Task: estimate the DFT-r2SCAN result for SiOS (I41/a).
Answer: volume 18.9 Å³/atom

Task: estimate the DFT-r2SCAN result for Y2PaFe2 (C2/c).
Answer: volume 21.7 Å³/atom

Task: estimate the r2SCANh result for Cu6TiSi2S9 (Imm2).
Answer: volume 17.8 Å³/atom

Task: estimate the r2SCAN+rVV10 result for the zinc aluminum boride ZnAl2B6 (R-3m) (spin-unpolarized).
Answer: volume 8.9 Å³/atom